Calculated properties

| Compound | System | Theory | Structural energy difference relative to the R3m form [meV atom⁻¹] |
|---|---|---|---|
| 4H-silicon carbide | started as P63mc | DFT (PBEsol) | -0.56 |